DFT results

At the r2SCAN meta-GGA level, BaCu2GeS4 (space group P3121, no. 152) (at 1 GPa) shows a softest optical mode frequency at q = 0 (negative if unstable) of 48.76 cm⁻¹, a relative permittivity ε_r (electronic contribution, averaged over directions) of 7.033 and a mean long-wavelength refractive index of 2.652.
At the HSE06+D3(BJ) level, Br3HgLi (space group C2/m, no. 12) shows a softest optical mode frequency at q = 0 (negative if unstable) of 16.09 cm⁻¹.
According to BEEF-vdW, AgLiP2Sr2 (space group P-6m2, no. 187) has a softest optical mode frequency at q = 0 (negative if unstable) of 28.33 cm⁻¹.
At the HSE06 hybrid DFT level, F6PdPt (space group R-3, no. 148) (remark: doubtful: it relaxed to a cell whose proportions differ from the given one's by over 8%) shows a softest optical mode frequency at q = 0 (negative if unstable) of -1646 cm⁻¹.
According to r2SCAN meta-GGA, AlGaNP (space group P1, no. 1) (+2.25% uniaxial strain along [100], other dimensions held) has a softest optical mode frequency at q = 0 (negative if unstable) of 107.9 cm⁻¹.
According to PET-MAD-S 1.6 (machine-learned potential), Ag2F6GaHg (space group C2/m, no. 12) has a softest optical mode frequency at q = 0 (negative if unstable) of 29.12 cm⁻¹.
According to SevenNet-0 (machine-learned potential), SbYZr (space group P4/nmm, no. 129) has a softest optical mode frequency at q = 0 (negative if unstable) of 65.16 cm⁻¹.
According to DFT (PBEsol), Rh3Ru (space group Pm-3m, no. 221) has a softest optical mode frequency at q = 0 (negative if unstable) of 180.3 cm⁻¹.
At the PET-OMAD-S (machine-learned potential) level, BrLuMoO4 (space group P-1, no. 2) (-1.6% uniaxial strain along [001]) shows a softest optical mode frequency at q = 0 (negative if unstable) of 53.86 cm⁻¹.
At the HISS level, Al3CoIr2Ti3 (space group P-62m, no. 189) shows a softest optical mode frequency at q = 0 (negative if unstable) of 104.5 cm⁻¹.
At the r2SCAN meta-GGA level, Se2TlY (space group P63/mmc, no. 194) shows a softest optical mode frequency at q = 0 (negative if unstable) of 33.33 cm⁻¹, a relative permittivity ε_r (electronic contribution, averaged over directions) of 7.210, a mean long-wavelength refractive index of 2.685 and a Δn (n_e − n_o) of 0.142.
At the r2SCAN meta-GGA level, rock-salt NSc (+4.5% uniaxial strain along [111], other dimensions held) shows a softest optical mode frequency at q = 0 (negative if unstable) of 253.1 cm⁻¹.
At the DFT (PBEsol) level, Cl3Cs2Tl (space group Immm, no. 71) (-0.75% biaxial strain in the (001) plane) shows a softest optical mode frequency at q = 0 (negative if unstable) of -45.50 cm⁻¹.
According to PET-OMAD-S (machine-learned potential), CdZn4S5 (space group R3m) has a softest optical mode frequency at q = 0 (negative if unstable) of 38.17 cm⁻¹, an average lattice thermal conductivity at 300 K of 11.96 W/m·K, a basal-plane (⊥ c) lattice thermal conductivity at T = 300 K of 13.67 W/m·K, a κ_L,c(300 K) of 8.537 W/m·K and a directionally averaged lattice thermal conductivity at 300 K without isotope scattering of 12.76 W/m·K.
At the DFT (PBEsol) level, C3Lu2N6 (space group R-3c, no. 167) (+0.8% uniaxial strain along [1-100]) shows a softest optical mode frequency at q = 0 (negative if unstable) of 52.93 cm⁻¹, a relative permittivity ε_r (electronic contribution, averaged over directions) of 3.940 and a mean long-wavelength refractive index of 1.985.
At the MACE-MPA-0 (machine-learned potential) level, KNaO2Tl2 (space group Cm, no. 8) shows a softest optical mode frequency at q = 0 (negative if unstable) of 45.32 cm⁻¹.
According to MACE-MPA-0 (machine-learned potential), PtNiGe2Si2 (space group R-3m) (-1.2% uniaxial strain along [0001]) has a softest optical mode frequency at q = 0 (negative if unstable) of 35.28 cm⁻¹.
At the DFT (PBEsol) level, AgAsCl6Cs (space group C2, no. 5) (+1% uniaxial strain along [001]) shows a softest optical mode frequency at q = 0 (negative if unstable) of 26.40 cm⁻¹.
According to rVV10, Sn2PtTe6 (space group P-3m1) has a softest optical mode frequency at q = 0 (negative if unstable) of 22.90 cm⁻¹.
According to r2SCAN meta-GGA, Al2AsGaP2 (space group I-4m2, no. 119) has a softest optical mode frequency at q = 0 (negative if unstable) of 97.57 cm⁻¹, an average lattice thermal conductivity at 300 K of 47.99 W/m·K, a basal-plane (⊥ c) lattice thermal conductivity at T = 300 K of 54.62 W/m·K and a directionally averaged lattice thermal conductivity at 300 K without isotope scattering of 49.31 W/m·K.
At the r2SCAN meta-GGA level, NaCuC2 (space group P4/mmm) (+2% biaxial strain in the (110) plane, other dimensions held) shows a softest optical mode frequency at q = 0 (negative if unstable) of 97.70 cm⁻¹.
At the HSE12 level, MgScTi (space group P3m1, no. 156) (on the lattice of MgScZr) shows a softest optical mode frequency at q = 0 (negative if unstable) of 86.52 cm⁻¹.
At the rev-vdW-DF2 level, chalcopyrite AgGaTe2 shows a softest optical mode frequency at q = 0 (negative if unstable) of -61.28 cm⁻¹.
At the PET-OMat-S (machine-learned potential) level, Be2SSe3TeZn3 (space group Cm, no. 8) shows a softest optical mode frequency at q = 0 (negative if unstable) of 62.38 cm⁻¹.
According to DFT-LDA, Te (space group P41, no. 76) has a softest optical mode frequency at q = 0 (negative if unstable) of 36.36 cm⁻¹.
At the DFT (PBEsol) level, GeMg4Se5 (space group I4/m, no. 87) (+1.5% biaxial strain in the (001) plane) shows a softest optical mode frequency at q = 0 (negative if unstable) of 76.53 cm⁻¹.
At the HISS level, Al3BN2P2 (space group P-4m2) (+1.6% biaxial strain in the (001) plane) shows a softest optical mode frequency at q = 0 (negative if unstable) of 197.8 cm⁻¹.
According to HSE06 hybrid DFT, AgSb2Sn (space group Cmmm, no. 65) has a softest optical mode frequency at q = 0 (negative if unstable) of -107.2 cm⁻¹.
At the r2SCAN meta-GGA level, Al2As3BiGa2 (space group R3m, no. 160) shows a softest optical mode frequency at q = 0 (negative if unstable) of 37.30 cm⁻¹, an average lattice thermal conductivity at 300 K of 16.80 W/m·K, a basal-plane (⊥ c) lattice thermal conductivity at T = 300 K of 21.74 W/m·K and a directionally averaged lattice thermal conductivity at 300 K without isotope scattering of 16.96 W/m·K.
At the DFT (PBEsol) level, AgAlSiS4 (space group I-4) shows a softest optical mode frequency at q = 0 (negative if unstable) of 64.92 cm⁻¹, a relative permittivity ε_r (electronic contribution, averaged over directions) of 5.700, a mean long-wavelength refractive index of 2.388 and a Δn (n_e − n_o) of 0.000.
According to DFT (PBEsol), AlCr6Ge (space group Pm-3, no. 200) has a softest optical mode frequency at q = 0 (negative if unstable) of 166.6 cm⁻¹.
At the DFT (PBEsol) level, α-CW (+3% biaxial strain in the (11-20) plane) shows a softest optical mode frequency at q = 0 (negative if unstable) of 504.0 cm⁻¹.